amorphous Al2O3, one He atom, at one cell's bottleneck, in a ring of 6 Al and 6 O atoms, centred 1.7 Å from the nearest atom of the undisturbed glass, closest contact He to O 2.06 Å / PBE0-D3(BJ) on r2SCAN+rVV10 geometries (remark: not checked against measurements; a learned potential made the glass) / barrier to permeation (highest point of the easiest path through the glass, relative to the free gas) 1.34 eV / barrier to diffusion (highest point of the easiest path through the glass, relative to the lowest site) 1.11 eV
low-density a-SiO2, one HCl molecule, in the ring of 9 Si and 9 O forming one cell's limiting constriction, whose centre lies 2.72 Å from the nearest atom of the undistorted network, shortest contact 2.71 Å for H···O / rev-vdW-DF2 on r2SCAN+rVV10 geometries (remark: not checked against measurements; the glass is a bond-switching model; the top is approximate, as no saddle converged) / barrier to permeation (highest point of the easiest path through the glass, relative to the free gas) -0.06 eV / barrier to diffusion (highest point of the easiest path through the glass, relative to the lowest site) 0.30 eV
a-SiC:H with 42 at.% H (modeled as Si40C44H60), one CO molecule, bottleneck of one cell, d(center–nearest atom) = 1.62 Å in the unperturbed host, guest–host d_min = 2.02 Å for O···H / PBE0-D3(BJ) on r2SCAN+rVV10 geometries (remark: not checked against measurements; the glass is a bond-switching model; for the intact gas, which may also react with the glass) / barrier to permeation (highest point of the easiest path through the glass, relative to the free gas) 0.88 eV / barrier to diffusion (highest point of the easiest path through the glass, relative to the lowest site) 0.98 eV
Si28B6P4O75 glass (a borophosphosilicate with Si, B and P in the atomic proportions 14:3:2), one H2 molecule, at the bottleneck of one simulation cell, in a ring of 7 Si, 1 B, 3 P and 11 O atoms, centered 2.42 Å from the nearest atom of the unperturbed glass, shortest contact H–O 2.25 Å / rev-vdW-DF2 on r2SCAN+rVV10 geometries (remark: not checked against measurements; the glass is a bond-switching model) / barrier to permeation (highest point of the easiest path through the glass, relative to the free gas) 0.16 eV / barrier to diffusion (highest point of the easiest path through the glass, relative to the lowest site) 0.30 eV
amorphous SiBCN with 8% H (modelled as Si28B24N54C8H10), one Ar atom / r2SCAN+rVV10 (remark: not checked against measurements; the glass is a bond-switching model) / barrier to permeation (highest point of the easiest path through the glass, relative to the free gas, median over 5 cells) 1.52 eV / barrier to permeation with zero-point energy (highest point of the easiest path through the glass, relative to the free gas, median over 5 cells) 1.54 eV
a-SiO2 (1 OH per 6 Si, Si36O75H6 supercell), one triplet O2 molecule, bottleneck aperture in one simulation box, ringed by 7 Si and 7 O atoms, centered 2.12 Å from the closest atom of the empty glass, 2.20 Å O-to-H closest contact / rev-vdW-DF2 on r2SCAN+rVV10 geometries (remark: not checked against measurements; the glass is a bond-switching model; the search can miss sites where the gas takes an electron or reacts) / barrier to permeation (highest point of the easiest path through the glass, relative to the free gas) 1.12 eV / barrier to diffusion (highest point of the easiest path through the glass, relative to the lowest site) 1.31 eV
organosilicate glass (SiCOH) in porous form (methyl:Si = 2:3, cell formula Si27C18O45H54), one Cl2 molecule / PBE0-D3(BJ) on r2SCAN+rVV10 geometries (remark: not checked against measurements; the glass is a bond-switching model; for the intact gas, which may also react with the glass; in some cells what the saddle joins is unconfirmed, or one of the path's saddles is unconfirmed, so the barrier may be too low, or the top is approximate, as no saddle converged, or a lower path may be missing, or the barrier is only a lower bound for its path) / barrier to permeation (highest point of the easiest path through the glass, relative to the free gas, median over 5 cells) -0.26 eV / barrier to diffusion (highest point of the easiest path through the glass, relative to the lowest site, median over 5 cells) 0.17 eV
a-SiOCN containing 11 at.% H (Si40O40N18C10H14 cell), one HF molecule, bottleneck of one cell, d(center–nearest atom) = 2.55 Å in the unperturbed host, guest–host d_min = 2.33 Å for H···O / PBE0-D3(BJ) on r2SCAN+rVV10 geometries (remark: not checked against measurements; the glass is a bond-switching model; for the intact gas, which may also react with the glass) / barrier to permeation (highest point of the easiest path through the glass, relative to the free gas) -0.32 eV / barrier to diffusion (highest point of the easiest path through the glass, relative to the lowest site) 0.36 eV
amorphous SiCN:H with a hydrogen content of 21 at.% (simulation cell Si46N32C26H28), one HCl molecule / PBE0-D3(BJ) on r2SCAN+rVV10 geometries (remark: not checked against measurements; the glass is a bond-switching model; for the intact gas, which may also react with the glass; may be too low, as a cell with no path isn't counted) / barrier to permeation (highest point of the easiest path through the glass, relative to the free gas, median from one cell) 0.74 eV
P2O5-SiO2 glass with an atomic ratio Si:P of 8:1 (model composition Si32P4O74), one triplet O2 molecule, one simulation cell's bottleneck, Si9P1O10 ring, centered 1.44 Å from the closest atom of the pristine glass, closest contact O···O = 2.55 Å / PBE0-D3(BJ) on r2SCAN+rVV10 geometries (remark: not checked against measurements; the glass is a bond-switching model; the search can miss sites where the gas takes an electron or reacts) / barrier to permeation (highest point of the easiest path through the glass, relative to the free gas) 0.94 eV / barrier to diffusion (highest point of the easiest path through the glass, relative to the lowest site) 1.21 eV
Si22C22O33H66 model of organosilicate glass (SiCOH) with a methyl-to-silicon ratio of 1, one N2 molecule, bottleneck of one cell, d(center–nearest atom) = 1.54 Å in the unperturbed host, guest–host d_min = 2.46 Å for N···H / PBE0-D3(BJ) on r2SCAN+rVV10 geometries (remark: not checked against measurements; the glass is a bond-switching model; the gas only turns or shifts at the saddle; the top is approximate, as no saddle converged) / barrier to permeation (highest point of the easiest path through the glass, relative to the free gas) 0.47 eV / barrier to diffusion (highest point of the easiest path through the glass, relative to the lowest site) 0.62 eV
hydrogenated a-C containing 36 atom % H (C96H54 supercell), one Ar atom, at the bottleneck of one cell, 27-membered C ring, centered 1.47 Å from the nearest atom of the unperturbed glass, shortest contact Ar–H 2.23 Å / r2SCAN on r2SCAN+rVV10 geometries (remark: not checked against measurements; the glass is a bond-switching model) / barrier to permeation (highest point of the easiest path through the glass, relative to the free gas) 2.33 eV / barrier to diffusion (highest point of the easiest path through the glass, relative to the lowest site) 1.82 eV
hydrogenated amorphous silicon nitride (SiN:H) with 20% H (modelled as Si44N62H26), one Xe atom / rev-vdW-DF2 on r2SCAN+rVV10 geometries (remark: not checked against measurements; the glass is a bond-switching model) / barrier to permeation (highest point of the easiest path through the glass, relative to the free gas, median over 5 cells) 5.63 eV
amorphous organosilicate dielectric (SiCOH) averaging 0.33 methyl groups per silicon atom (simulated as Si30C10O55H30), one NH3 molecule, bottleneck of one cell, d(center–nearest atom) = 2.13 Å in the unperturbed host, guest–host d_min = 1.85 Å for H···O / r2SCAN+rVV10 (remark: not checked against measurements; the glass is a bond-switching model; what the saddle joins is unconfirmed; a lower path may be missing; the top is approximate, as no saddle converged) / barrier to permeation (highest point of the easiest path through the glass, relative to the free gas) 0.08 eV / barrier to diffusion (highest point of the easiest path through the glass, relative to the lowest site) 0.54 eV / zero-point correction to the barrier to permeation 0.09 eV
amorphous phase of Si3N4, one Ne atom, in the ring of 6 Si and 6 N forming one cell's limiting constriction, whose centre lies 1.69 Å from the nearest atom of the undistorted network, shortest contact 2.15 Å for Ne···N / r2SCAN on r2SCAN+rVV10 geometries (remark: not checked against measurements; a learned potential made the glass; bonds of the glass change; the top is approximate, as no saddle converged) / barrier to permeation (highest point of the easiest path through the glass, relative to the free gas) 4.57 eV / barrier to diffusion (highest point of the easiest path through the glass, relative to the lowest site) 4.29 eV
a-Si:H (10% H, H12Si108 cell), one Ar atom, at the bottleneck of one cell, 16-membered Si ring, centered 1.36 Å from the nearest atom of the unperturbed glass, shortest contact Ar–H 2.23 Å / r2SCAN+rVV10 (remark: not checked against measurements; a learned potential made the glass) / barrier to permeation (highest point of the easiest path through the glass, relative to the free gas) 1.99 eV / barrier to diffusion (highest point of the easiest path through the glass, relative to the lowest site) 1.83 eV / zero-point correction to the barrier to permeation 0.02 eV